Simulation summary

At the r2SCAN level, MnRuRhSi (F-43m) shows a CIELAB lightness L* of 75, a CIELAB a* (+ red, − green) of 3, a b* of 0.00 and a colour coordinate C* (CIELAB) of 3.
At the r²SCAN+rVV10 level, RbUSe<sub>2</sub>Cl (P2<sub>1</sub>/m) shows an atomic volume of 33.2 Å³ per atom.
At the r²SCAN+U level, Mn<sub>2</sub>HfTaO<sub>8</sub> (Cmmm) shows a Bader partial charge averaged over Mn sites of 1.98 e, a Bader partial charge averaged over Hf sites of 2.72 e, a Bader partial charge averaged over Ta sites of 3.01 e and a Bader partial charge averaged over O sites of -1.21 e.
According to r2SCAN, Ba12MgAu6 (Im-3) has a Bader partial charge averaged over Ba sites of 0.94 e, a Bader partial charge averaged over Mg sites of -1.62 e and a Bader partial charge averaged over Au sites of -1.48 e.
At the r2SCAN level, MnPd<sub>4</sub>Au<sub>7</sub> (P-1) shows a net spin moment of 0.00 Bohr magnetons per atom.
At the r2SCAN level, IrPtGe (F-43m) shows a formation energy of -0.29 eV atom⁻¹.
According to r2SCAN, Pt<sub>5</sub>AlSb (P4/mmm) has a 5p orbital population per Sb atom (occupied states) of 3.3 and a normalized first moment of the occupied Sb 5p projected density of states about E<sub>F</sub> of -4.76 eV.
At the r2SCAN level, V5Mn4Ga (P4/mmm) shows an electric field gradient V<sub>zz</sub> at Ga of -3.57 ×10²¹ V/m², a (V<sub>xx</sub> − V<sub>yy</sub>)/V<sub>zz</sub> at the Ga site of 0.00, a Ga quadrupolar coupling constant C<sub>Q</sub> (absolute value) of 14.8 MHz and a highest pure quadrupole resonance frequency of gallium of 7.38 MHz.
According to r2SCAN, BaPuN<sub>2</sub> (P6<sub>3</sub>/mmc) has a nearest-neighbour Pu–N distance of 2.40 Å and a nearest-neighbour Ba–N distance of 2.87 Å.
According to r2SCAN, SrIr<sub>4</sub>Sn<sub>6</sub> (I-42m) has an Im ε<sub>inter</sub> at ħω = 3 eV of 21 and an Im ε<sub>inter</sub> at ħω = 5 eV of 10.
At the r2SCAN level, Sc<sub>2</sub>ZrNiCu<sub>2</sub>In<sub>3</sub> (Amm2) shows a nearest-neighbour Ni–In distance of 2.61 Å, a nearest-neighbour Cu–In distance of 2.71 Å, a nearest-neighbour Sc–Cu distance of 2.85 Å and a nearest-neighbour Zr–Cu distance of 2.85 Å.
At the r2SCAN level, RhPd<sub>8</sub> (I4/mmm) shows a nearest-neighbour Pd–Pd distance of 2.73 Å and a nearest-neighbour Rh–Pd distance of 2.74 Å.